First-principles data

ordered Sn$_{0.5}$Ge$_{0.3}$Si$_{0.2}$ (Imm2) / DFT (PBEsol) / density of states within about 0.2 eV of the Fermi energy: 0.092 states/eV per atom
tetragonal Ir1 Mo1 Ni3 Ru3 (P-4m2) / DFT (r2SCAN) / density of states within about 0.2 eV of the Fermi energy: 1.099 states/eV per atom / G$_{H}$: 129.7 GPa / VRH Young's modulus: 338.7 GPa / C$_{11}$: 397.3 GPa / C$_{12}$: 246.7 GPa / C$_{13}$: 222.0 GPa
Nb$_{5}$Ni (Cmmm), -1% uniaxial strain along [001] / DFT (r2SCAN) / density of states within about 0.2 eV of the Fermi energy: 0.954 states/eV per atom / E$_{strained}$ − E$_{unstrained}$: 1.055 meV/atom / axial stress under uniaxial loading (tensile positive): -1.830 GPa
hexagonal Sb$_{2}$Te, +4.5% shear strain between [11-20] and [1-100] / DFT (r2SCAN) / density of states within about 0.2 eV of the Fermi energy: 0.091 states/eV per atom
HfVMoGa4 (I-4m2) / DFT-LDA / density of states within about 0.2 eV of the Fermi energy: 0.544 states/eV per atom
Fe$_{2}$NiB$_{2}$ (P4/mbm) / hybrid DFT (HSE06) / density of states within about 0.2 eV of the Fermi energy: 0.242 states/eV per atom / spin polarization ratio near the Fermi energy: -32.44 % / largest on-site spin moment: 2.703 μB
AlAuB$_{4}$ (P6/mmm), at 6 GPa / hybrid DFT (HSE06) / density of states within about 0.2 eV of the Fermi energy: 0.092 states/eV per atom
SnMoSSe3 (Pm) / rVV10 / density of states within about 0.2 eV of the Fermi energy: 0.379 states/eV per atom / G$_{H}$: 20.17 GPa / VRH Young's modulus: 50.98 GPa / polycrystalline Poisson's ratio ν (Hill average): 0.264
PdNi$_{3}$Au$_{3}$In$_{3}$ (P3m1) / WC / density of states within about 0.2 eV of the Fermi energy: 0.522 states/eV per atom
VCu$_{2}$ (Immm) / PBEsol+SOC / density of states within about 0.2 eV of the Fermi energy: 0.698 states/eV per atom
YGe$_{2}$ (P6/mmm), on the lattice of YSi2 / BLYP / density of states within about 0.2 eV of the Fermi energy: 0.553 states/eV per atom / Fermi-surface average of v$_{F}$: 6.696 10⁵ m/s
LaCu3Al2 (P6/mmm), on the lattice of LaAg3Al2 / DFT (r2SCAN) / density of states within about 0.2 eV of the Fermi energy: 0.516 states/eV per atom
Sr$_{2}$ZrTaO$_{6}$ (Fm$\bar{3}$m), -1% uniaxial strain along [110] / HSE12s / density of states within about 0.2 eV of the Fermi energy: 0.181 states/eV per atom
USn (I41/amd) / PBEsol+SOC / density of states within about 0.2 eV of the Fermi energy: 2.073 states/eV per atom / largest on-site spin moment: 2.011 μB / maximum on-site orbital magnetic moment (absolute value): 1.975 μB / total-energy difference E − E_P4/mmm: -30.38 meV/atom
La$_{2}$Fe$_{3}$ZnSb$_{4}$ (P$\bar{4}$m2) / SOGGA / density of states within about 0.2 eV of the Fermi energy: 0.882 states/eV per atom / spin polarization ratio near the Fermi energy: -34.50 % / largest on-site spin moment: 2.270 μB
Sc3Pd2Hg (P4/mmm), on the lattice of Sc3Cu2Hg / hybrid DFT (HSE06) (remark: doubtful) / density of states within about 0.2 eV of the Fermi energy: 0.507 states/eV per atom
CaIn4As2 (C2/m) / DFT (r2SCAN) / density of states within about 0.2 eV of the Fermi energy: 0.314 states/eV per atom
HfAg$_{4}$Zn (F$\bar{4}$3m) / DFT (r2SCAN) / density of states within about 0.2 eV of the Fermi energy: 0.278 states/eV per atom
RhCo3Ag3Cu (P-4m2), -0.75% biaxial strain in the (110) plane / DFT (r2SCAN) / density of states within about 0.2 eV of the Fermi energy: 0.772 states/eV per atom / spin polarization ratio near the Fermi energy: -66.39 % / largest on-site spin moment: 2.061 μB
Pt$_{7}$Al (Fm$\bar{3}$m) / DFT (r2SCAN) (remark: doubtful: the average over energy may be far from the value at the Fermi level itself, and can even change the other way) / density of states within about 0.2 eV of the Fermi energy: 1.023 states/eV per atom
Nb3Mo3PbGe (R3), +3% uniaxial strain along [0001] / DFT-LDA / density of states within about 0.2 eV of the Fermi energy: 0.460 states/eV per atom
Si$_{5}$C$_{3}$Ge$_{2}$ (P3m1) / SCAN / density of states within about 0.2 eV of the Fermi energy: 0.157 states/eV per atom
TiAl3-type VPt$_{3}$ / PBEsol+SOC / density of states within about 0.2 eV of the Fermi energy: 0.956 states/eV per atom / largest on-site spin moment: 0.585 μB / maximum on-site orbital magnetic moment (absolute value): 0.053 μB [observed: VPt3 (phase not stated): ordered moment 1 μB (for V, 1.7 K, atomically ordered)]
Mn$_{8}$Cr (I4/mmm), on the lattice of V8Cr / DFT (PBEsol) (remark: doubtful) / density of states within about 0.2 eV of the Fermi energy: 1.645 states/eV per atom / spin polarization ratio near the Fermi energy: -9.61 % / largest on-site spin moment: 2.580 μB
W$_{2}$NbSe$_{4}$Te$_{2}$ (P3m1) / DFT-LDA / density of states within about 0.2 eV of the Fermi energy: 0.512 states/eV per atom
L12 TiIr$_{3}$, at 2 GPa / BEEF-vdW / density of states within about 0.2 eV of the Fermi energy: 0.730 states/eV per atom / Fermi-surface average of v$_{F}$: 4.578 10⁵ m/s / G$_{H}$: 172.2 GPa / VRH Young's modulus: 431.8 GPa / C$_{11}$: 439.9 GPa / C$_{12}$: 218.9 GPa
Mn$_{3}$NbFe$_{2}$ (P4/mmm) / DFT (PBEsol) / density of states within about 0.2 eV of the Fermi energy: 1.202 states/eV per atom / spin polarization ratio near the Fermi energy: 46.55 % / G$_{H}$: 80.14 GPa / VRH Young's modulus: 215.7 GPa / C$_{11}$: 316.8 GPa / C$_{12}$: 189.9 GPa
Ta$_{5}$C$_{3}$P$_{2}$ (R$\bar{3}$m) / vdW-DF-cx / density of states within about 0.2 eV of the Fermi energy: 0.276 states/eV per atom
In2Ga2AsSb3 (R-3m), -2.25% uniaxial strain along [0001], other dimensions held / r2SCAN-L (remark: doubtful) / density of states within about 0.2 eV of the Fermi energy: 0.591 states/eV per atom
Mn$_{2}$Co$_{3}$Ga (Cmmm) / optPBE-vdW / density of states within about 0.2 eV of the Fermi energy: 0.479 states/eV per atom / spin polarization ratio near the Fermi energy: 79.23 % / largest on-site spin moment: 2.680 μB
Cd$_{2}$Sn$_{2}$ZnSe$_{5}$ (R3m) / hybrid DFT (HSE06) / density of states within about 0.2 eV of the Fermi energy: 0.044 states/eV per atom
Ag$_{2}$PdO$_{2}$ (Immm) / DFT-LDA / density of states within about 0.2 eV of the Fermi energy: 0.188 states/eV per atom